First-principles data

According to HSE06, Cu₃AsSe₃S (R3m) (under an applied pressure of 2 GPa) has a V/N of 20 A^3/atom.